First-principles data

- Si(110):H with one H on every atop site, band of the Si-H stretch of SiH bonded to three Si (3 modes per cell) at the reacting site before the step Si-H* + SiMe3(NMe2) → Si-SiMe3* + HNMe2, 1.3 nm² cell: rev-vdW-DF2 (remark: not checked against measurements) infrared intensity per cell for polarization perpendicular to the surface 28 km/mol
- dehydrated surface of amorphous SiO₂ with strained, exposed silicon sites and free OH groups at 1.4 nm⁻², band of the O-H stretch of OH bonded to Si (one mode per cell) at the reacting site before the step O-H* + SiMe3(NMe2) → O-SiMe3* + HNMe2, 1.5 nm² cell: rev-vdW-DF2 (remark: not checked against measurements; one small patch, and a learned potential made the glass) infrared intensity per cell for polarization perpendicular to the surface 5.3 km/mol